According to WC, the (010) face of Br1 Cl2 Li1 Mg1 (space group P2₁/m) (t_film = 7.5 Å) has an IP of 7.57 eV.
At the BEEF-vdW level, the (100) face of Ca1 Mn1 Ru1 Si2 (space group I-4m2) (t_film = 7.9 Å) shows a mean density of states in a window of roughly ±0.2 eV centred on E_F of 0.622 states/eV per atom, a spin polarization near the Fermi level of -32.65 % and a largest local magnetic moment (spin contribution) of 3.352 μ_B.
At the SCAN+rVV10 level, S substituting for B in YIr4B4 (space group P42/n) (1 in 16) shows a mean density of states in a window of roughly ±0.4 eV centred on E_F of 0.293 states/eV per atom.
According to HISS, Rb substituting for Ba (12-fold site) in Ba3SrTa2O9 (space group P-3m1) (16.7% Rb) has a computed largest energy gap near the Fermi level of 5.040 eV, a computed HOMO-LUMO gap of 0.000 eV, a total spin moment m_s of the cell of 1 μ_B and a largest local magnetic moment (spin contribution) of 0.172 μ_B.